{"compound": "Pt7Cu", "space_group": "Fm-3m", "method": "PET-OMat-S (machine-learned potential)", "shear modulus (Hill average) [GPa]": 54.97, "Young's modulus (Hill average) [GPa]": 152.0, "elastic constant C11 [GPa]": 264.9, "elastic constant C12 [GPa]": 192.2, "elastic constant C44 [GPa]": 72.56, "Poisson's ratio (Hill average)": 0.383}
{"compound": "Na4AgCl5", "space_group": "Immm, No. 71", "system": "uniaxially strained by -0.5% along [010]", "method": "DFT (PBE)", "calculated smallest direct gap [eV]": 3.047}
{"compound": "Cd2SSe", "space_group": "P-4m2", "system": "+3% biaxial strain in the (001) plane, other dimensions held", "method": "vdW-DF-cx", "energy relative to the unstrained cell [meV/atom]": 16.51, "mean in-plane stress, positive in tension [GPa]": 3.013}
{"compound": "ordered Sn0.75Ge0.25O2", "space_group": "C2/m, No. 12", "system": "biaxially strained by +1% in the (001) plane", "method": "rigid-ion Morse (force field)", "volume [Å³/atom]": 11.4}